First-principles data

| Crystal | Method | Remark | Electron injection barrier [eV] | Hole injection barrier [eV] |
|---|---|---|---|---|
| 1L MoS2 supported on Pd (100) | r²SCAN+rVV10 with HSE06 band edges | this method failed a lab check: a barrier's change between two contacts, against spectra | 0.952 | 1.125 |